We ran DFT-HSE06 on the (100) surface of RbK2OsO4 in I-4m2 (15.8 Å film) and found that its electron affinity is 3.5 eV.

We ran DFT-r2SCAN on monoclinic Zn2ZrTiSn2O10 in Cm and found that its volume is 13 Å³ per atom.

We ran DFT-PBEsol on a neutral Rh vacancy (site 2 of 3) in La2YRh4Sb3 in P-4m2 (30-atom cell, from the pure elements) and found that its defect formation energy is 0.9 eV.

We ran DFT-r2SCAN on orthorhombic Cs4CuAg3O4 in Fmm2 and found that its energy of formation is -0.9 eV per atom.